Simulation summary

According to MACE-MPA-0 (machine-learned potential), a (110) slab of potassium sodium antimonide KNa2Sb (space group Fm-3m) (13.6 Å thin film) has a specific surface energy of 0.3 J/m^2.
At the r2SCAN+rVV10 level, PbVO3Cl(001) (space group Pnma) (3.6 Å thin film) shows a specific surface energy of 0.4 J/m^2.
At the WC level, BeCN2(100) (space group I-4m2) (11.8 Å thin film) (remark: doubtful: it includes the strain energy of another functional's geometry) shows a specific surface energy of 0.5 J/m^2.
According to GGA-PBEsol, a (100) slab of magnesium cadmium zinc selenide Mg2CdZn2Se5 (space group I-4m2) (6.2 Å thin film) has a specific surface energy of 0.5 J/m^2.